DFT results

PBE run on W2MoSi6 [Fmmm, orthorhombic] finished: DOS near E_F (about ±0.4 eV) = 0.137 states/eV per atom
PBEsol run on TaNbTiN3 [P3, trigonal], neutral Ta-on-Ti antisite, supercell of 36 atoms finished: DOS near E_F (about ±0.4 eV) = 0.212 states/eV per atom
PBE+D2 run on Zr2S3Se [P3m1], As substituting for S (site 2 of 3), 1 in 12 (remark: doubtful) finished: DOS near E_F (about ±0.4 eV) = 0.331 states/eV per atom
r2SCAN run on V12SnGeSi2 [Fm-3, cubic] (remark: doubtful) finished: DOS near E_F (about ±0.4 eV) = 1.049 states/eV per atom
PBEsol run on ZrTiN2 [Pmmn, orthorhombic], neutral Ti vacancy, supercell of 32 atoms finished: DOS near E_F (about ±0.4 eV) = 0.373 states/eV per atom
PBEsol run on Au [Fm-3m] (remark: doubtful) finished: DOS near E_F (about ±0.4 eV) = 0.345 states/eV per atom
r2SCAN run on cobalt ditelluride [Pnnm, orthorhombic], neutral Te vacancy, supercell of 24 atoms finished: DOS near E_F (about ±0.4 eV) = 0.645 states/eV per atom
PBE run on InGaAsSb [P3m1, trigonal], Sn atom occupying a Sb lattice site, (0001) biaxial strain ε_∥ = +0.5% (ordered-cell indexing), 25% Sn finished: DOS near E_F (about ±0.4 eV) = 0.191 states/eV per atom
PBEsol run on Si4C3Ge [Amm2, orthorhombic], neutral Si vacancy (next to 4 C), supercell of 48 atoms finished: DOS near E_F (about ±0.4 eV) = 0.167 states/eV per atom
PBEsol run on HfC [Immm] finished: DOS near E_F (about ±0.4 eV) = 0.148 states/eV per atom, unscreened plasma energy averaged over polarisation directions = 3.564 eV, ρ × λ (directional average) = 26.94 10⁻¹⁶ Ω m²
PBEsol run on Al2NP [R-3m, rhombohedral], neutral Al-on-P antisite, supercell of 28 atoms finished: DOS near E_F (about ±0.4 eV) = 0.157 states/eV per atom
optB88-vdW run on Ti4C3 [R-3m, rhombohedral], Zn atom occupying a Ti lattice site (site 2 of 2), substitution level 1/16 finished: DOS near E_F (about ±0.4 eV) = 0.537 states/eV per atom
PBE run on Sn2Si6C7Ge [P3m1, trigonal] finished: DOS near E_F (about ±0.4 eV) = 0.112 states/eV per atom
r2SCAN run on Mo3VS8 [P-6m2, hexagonal], Br atom occupying a S lattice site (site 2 of 4), 12.5% Br substitution (remark: doubtful) finished: DOS near E_F (about ±0.4 eV) = 0.082 states/eV per atom
PBE run on InAl5 [C2/m, monoclinic] finished: DOS near E_F (about ±0.4 eV) = 0.431 states/eV per atom
PBE run on cobalt monoaluminide [P63/mmc, hexagonal], (10-10) surface plane, d_slab = 9.3 Å (remark: doubtful: the cells may differ in a second way, such as a distortion that only some of them made, so their differences needn't come from the stated change) finished: DOS near E_F (about ±0.4 eV) = 0.907 states/eV per atom, near-E_F spin polarization = -22.87 %, largest atomic spin magnetic moment = 0.601 Bohr magnetons
LDA run on RuCuGa4 [Pmmm, orthorhombic], Ir atom occupying a Ru lattice site, substitution level 1/4 finished: DOS near E_F (about ±0.4 eV) = 0.359 states/eV per atom
vdW-DF-cx run on Nb2AlC MAX phase [P63/mmc], neutral C interstitial, 32-atom cell finished: DOS near E_F (about ±0.4 eV) = 0.382 states/eV per atom
PBEsol run on TiTa2Ge2Si4 [C2, monoclinic] finished: DOS near E_F (about ±0.4 eV) = 0.287 states/eV per atom
LDA run on Mo2Pt3Au3 [P4mm, tetragonal] finished: DOS near E_F (about ±0.4 eV) = 1.555 states/eV per atom
PBE run on Cr3Ga [Pm-3n, cubic] finished: DOS near E_F (about ±0.4 eV) = 0.662 states/eV per atom
optB88-vdW run on NbWMo2S8 [Pmm2, orthorhombic] finished: DOS near E_F (about ±0.4 eV) = 0.241 states/eV per atom
optB86b-vdW run on Pd2Co3NiO6 [C2/m, monoclinic] finished: DOS near E_F (about ±0.4 eV) = 0.440 states/eV per atom
PBE run on Ti2GaAl [Pmmm, orthorhombic], neutral Ti vacancy, supercell of 32 atoms finished: DOS near E_F (about ±0.4 eV) = 0.845 states/eV per atom